DFT results

Ruddlesden-Popper Sr3Ti2O7, (001) film at +0.5% biaxial strain, space group I4/mmm, the ideal Ruddlesden-Popper cell's axes a ≤ b
functional: r2SCAN+rVV10
remark: this method missed its lab check; r2SCAN+rVV10 missed a lab check of how strain shifts anatase's soft mode
soft-mode fraction of the ionic dielectric constant along a: 0.80
relative weight of the soft mode in the phonon part of the permittivity (E ∥ b): 0.80